We ran PBEsol on Ru4Bi7Pb (Cm, no. 8) and found that its cell volume per atom is 24 A^3/atom.
When Mo2N3 (0 1 0) (Cm, no. 8) (4.3 Å thin film) is calculated with r²SCAN, the electron work function is 3.8 eV.
We ran rev-vdW-DF2 on Cd4SnS5 (1 0 0) (I4/mmm, no. 139) (7.7 Å thin film) and found that its VBM depth below vacuum is 5.1 eV.
When Au8Al (1 0 1) (I4/mmm, no. 139) (14.4 Å thin film) is calculated with HSE06 (remark: doubtful: it includes the strain energy of another functional's geometry), the γ_surf is 1.0 J m-2.
When Cu3Si (1 1 1) (Pm-3m, no. 221) (6.2 Å thin film) is calculated with LDA (remark: doubtful: it includes the strain energy of another functional's geometry), the γ_surf is 1.4 J m-2.
When V3Mo2Rh (P4/mmm, no. 123) is calculated with HSE06, the theoretical electronic band gap is 0.0 eV.
We ran HSE06 on Ga5AlN5As (P3, no. 143) and found that its heat of formation is -0.5 eV atom⁻¹.
We ran PBEsol on rutile SnO2 (P42/mnm) and found that its cell parameter a is 4.773 Å, its lattice constant c is 3.216 Å, its volumetric mass density is 6.829 g/cm³, its mean NN distance is 2.067 Å and its mean Sn–neighbor distance (6 nearest neighbors) is 2.071 Å. Experiment gives it a = 4.737, c = 3.186 Å (powder, Guinier X-ray diffraction) and a density of 7.02 g/cm³ (cassiterite, specific gravity).
We ran OFR2 on the (100) surface of Au2AgIn2 (Pmmn) (9.2 Å film) (remark: doubtful: it includes the strain energy of another functional's geometry) and found that its γ_surf is 0.8 J m-2.
We ran PET-OMat-S (machine-learned potential) on a neutral Ir-on-Cu antisite in IrCu2Al3 (P4/mmm, no. 123) (pure-element reservoirs, 24-atom supercell) and found that its E_form is -1.6 eV.
When a neutral Se-on-Cu antisite in CuIn2S2Se2 (C2, no. 5) (pure-element reservoirs, 35-atom supercell) is calculated with HSE06 (remark: doubtful: it includes the strain energy of another functional's geometry), the E_form is 0.7 eV.
When Sc2Sb (1 0 1) (P4/nmm, no. 129) (11.0 Å thin film) is calculated with HISS+SOC, the density of states N(E) averaged over approximately E_F ± 0.2 eV is 0.648 states/eV per atom.
When a neutral Se-site vacancy (site 1 of 2) in MnSe (R-3m, no. 166) (supercell of 24 atoms, under selenium-rich conditions) is calculated with MACE-MPA-0 (machine-learned potential) (remark: not the ground state), the E_form is 3.2 eV.
When TaW2Mo (1 1 0) (Fm-3m, no. 225) (9.0 Å thin film) is calculated with PET-OMAD-S (machine-learned potential), the γ_surf is 3.2 J m-2.
We ran r2SCAN+rVV10 on a neutral Pt-on-Se antisite (site 3 of 5) in Pt4SSe5Te2 (P1, no. 1) (pure-element reservoirs, 24-atom supercell) and found that its E_form is 1.1 eV.
When ScAgTe2 (P-42_1m, no. 113) is calculated with LDA (remark: doubtful: it includes the strain energy of another functional's geometry), the heat of formation is -0.8 eV atom⁻¹.
We ran PBEsol on TiTaO4 (P2_1/c, no. 14) and found that its polycrystalline longitudinal sound velocity is 6.941 km s⁻¹, its polycrystalline shear wave velocity is 3.630 km s⁻¹ and its Debye temperature (elastic) is 541.7 K.
We ran HSE03+SOC on the (100) surface of SrCaSi4 (I-4m2) (6.5 Å film) and found that its theoretical electronic band gap is 0.0 eV.
We ran PBEsol on Mn6Ga5Al (0 1 0) (Cmmm, no. 65) (17.1 Å thin film) and found that its electron work function is 4.6 eV.
When Te on the Se site (next to 6 La) in La4YSe5 (I4/mmm, no. 139) (1 out of 25) is calculated with PBEsol, the ΔE_sub is 1.1 eV.
When Ca2AlBiO6 (0 1 0) (P2_1/c, no. 14) (5.6 Å thin film) is calculated with TM, the theoretical minimum direct band gap is 1.392 eV.
When H on the O site (site 5 of 8) in BaHf2O5 (C2/m, no. 12) (1 out of 30) is calculated with HSE06, the theoretical largest energy gap near the Fermi level is 4.328 eV and the theoretical energy gap between occupied and unoccupied states is 0.000 eV.
We ran PET-OMat-S+D3(BJ) (machine-learned potential) on HgIn2PbCl4 (C2/m) and found that its G_Hill is 7.94 GPa, its E_Hill is 20.93 GPa, its ν (Hill average) is 0.318, its polycrystalline longitudinal sound velocity is 2.329 km s⁻¹, its polycrystalline shear wave velocity is 1.202 km s⁻¹ and its Debye temperature (elastic) is 129.8 K.
We ran HSE06 on the (11-20) surface of Sc2N (P63mc) (8.0 Å film) and found that its density of states N(E) averaged over approximately E_F ± 0.2 eV is 0.713 states/eV per atom.
We ran HSE06 on Ge substituting for Sb (site 6 of 6) in InAl5Sb6 (Cm) (1 in 18) and found that its theoretical largest energy gap near the Fermi level is 1.370 eV and its theoretical energy gap between occupied and unoccupied states is 0.000 eV.
We ran HSE06 on Ta on the Ca site (8-fold site) in Ca3Ir2Si4 (C2/m, no. 12) (1 out of 9) and found that its ΔE_sub is 1.7 eV.
We ran HSE06 on TaCrB4 (P6/mmm, no. 191) and found that its theoretical electronic band gap is 0.0 eV.
We ran PBEsol on a neutral Zn-on-Mg antisite (site 1 of 2) in MgZnSiO4 (C2/m, no. 12) (pure-element reservoirs, 28-atom supercell) and found that its E_form is 3.0 eV.
When Ga on the Cd site in CdZn2S3 (Imm2, no. 44) (1 out of 5) is calculated with r²SCAN, the ΔE_sub is 1.5 eV.
We ran MACE-MPA-0 (machine-learned potential) on Ba2CaFeO6 (1 1 0) (Fm-3m, no. 225) (11.5 Å thin film) and found that its γ_surf is 1.2 J m-2.
We ran HSE06+D3(BJ) on Ga8Te2Se5S (P1, no. 1) and found that its theoretical largest energy gap near the Fermi level is 1.527 eV and its theoretical energy gap between occupied and unoccupied states is 1.527 eV.
When HgSe (1 0 0) (Pmmn, no. 59) (10.8 Å thin film) is calculated with r²SCAN, the VBM depth below vacuum is 5.7 eV. When HgSe (F-43m) is measured, the ionisation energy is 5.8 eV (photoelectric threshold).